Calculated properties

WZ aluminium arsenide, (10$\bar{1}$0) facet, 10.4-Å-thick slab
functional: PBEsol
ionization potential: 5.38 eV
observed: AlAs (F-43m): ionisation energy = 6 eV

tin silicide SnSi$_{2}$ (I$\bar{4}$m2, No. 119), (100) facet, H-terminated 8.2 Å slab
functional: PBE0@PBE
calculated band gap: 2.11 eV

Cd2Zn3S5 (Cm), neutral Zn interstitial, 30-atom cell, from the pure elements
functional: PBEsol+D3(BJ)
remark: doubtful: it includes the strain energy of another functional's geometry
formation energy: 2.09 eV

α-germanium monotelluride (R3m, No. 160)
functional: HSE06@PBE
calculated smallest direct gap: 1.036 eV

titanium tantalum silicide TiTaSi$_{2}$ (Immm, No. 71), (100) facet, 8.9-Å-thick slab
functional: PBE
surface energy: 2.00 J/m2

HfMoCN (P3m1, No. 156)
functional: MACE-MPA-0 (machine-learned potential)
shear modulus (Hill average): 94.59 GPa
Young's modulus (Hill average): 253.0 GPa
elastic constant C11: 432.1 GPa
elastic constant C12: 162.9 GPa
elastic constant C13: 142.3 GPa
elastic constant C33: 585.9 GPa

intermetallic Ru$_{3}$Al (Immm, No. 71), (010) facet, 8.6-Å-thick slab
functional: optB88-vdW
work function: 5.01 eV

PdNiGe2 (Pmn21)
functional: MACE-MPA-0 (machine-learned potential)
lowest optical phonon at the zone centre (negative if imaginary): 78.10 cm⁻¹

intermetallic PdAuSn$_{8}$ (C2, No. 5), bismuth substituting for tin (Bi$_{\mathrm{Sn}}$) (site 2 of 2), 1 of 24 replaced
functional: PBEsol
density of states within about 0.4 eV of the Fermi level: 0.404 states/eV per atom

3C-carborundum, (110) facet, H-terminated 4.6 Å slab
functional: PBE0@PBE
electron affinity: 1.89 eV

BiScSTe$_{2}$ (R3m, No. 160), neutral sulfur vacancy (V$_{\mathrm{S}}$) (6-fold site), supercell of 30 atoms
functional: PBE+D3(BJ)
mean outward shift of the defect site's first shell of neighbours: 0.147 Å
largest shift of a host atom: 0.204 Å

dinickel silicide (Pnma, No. 62), (100) facet, 7.5-Å-thick slab
functional: PBE
surface energy: 1.77 J/m2

SnSi$_{4}$C$_{3}$Ge$_{2}$ (Cm, No. 8), neutral carbon vacancy (V$_{\mathrm{C}}$) (site 1 of 3), supercell of 30 atoms
functional: PBE
density of states within about 0.4 eV of the Fermi level: 0.199 states/eV per atom

lithium silver fluoride Li$_{2}$AgF$_{6}$ (P4$_{2}$/mnm, No. 136), (100) facet, 7.1-Å-thick slab
functional: PBEsol
work function: 8.81 eV

titanium molybdenum nitride TiMo$_{3}$N$_{4}$ (P$\bar{6}$m2, No. 187)
functional: HSEsol
calculated band gap: 0.00 eV

luzonite-type InGa$_{3}$As$_{4}$, magnesium substituting for indium (Mg$_{\mathrm{In}}$), 1 of 4 replaced
functional: PBEsol
lattice constant a: 5.756 Å
mean distance from the doped site to its 4 nearest neighbours: 2.541 Å
change in volume per atom: -0.543 %

Si$_{5}$Ge$_{3}$ (P$\bar{4}$3m, No. 215)
functional: PBE
volume: 21.7 Å³/atom

germanium, (110) facet, H-terminated 6.0 Å slab
functional: PBE
ionization potential: 4.60 eV

Mo$_{4}$O$_{2}$Se$_{3}$Te$_{3}$ (Pm, No. 6)
functional: rev-vdW-DF2
density of states within about 0.4 eV of the Fermi level: 0.366 states/eV per atom

bcc elemental sodium
functional: WC
calculated band gap: 0.00 eV
observed: band gap = 0 eV (bcc, a metal, no gap)

thorium orthosilicate (I4$_{1}$/amd, No. 141), (100) facet, 10.7-Å-thick slab
functional: LDA
remark: doubtful: it includes the strain energy of another functional's geometry
surface energy: 0.99 J/m2

CuPt-ordered In$_{2}$PAs (R3m, No. 160)
functional: PBEsol
lattice constant a: 4.231 Å
lattice constant c: 20.74 Å
density: 5.199 g/cm³
mean distance to the nearest neighbour: 2.570 Å
shortest distance between two atoms: 2.549 Å

SiGe (Cm), neutral Si vacancy (site 2 of 6), 36-atom cell, Si-rich
functional: PBEsol
formation energy: 2.68 eV

MoSn2 (P6222), (0001) surface, 4.9 Å film
functional: PBEsol
work function: 4.32 eV